formula	space group	method	theoretical least direct gap [eV]
tetragonal Li5CuO2S	P4/mmm, tetragonal	HSE06 hybrid DFT	3.76
RbMnO2	Cmcm	HSE06 hybrid DFT	4.14
RbEuAs2O7	P1	r2SCAN meta-GGA	0.79
monoclinic ordered RuPSe0.5S0.5	P2_1, monoclinic	HSE06 hybrid DFT	2.26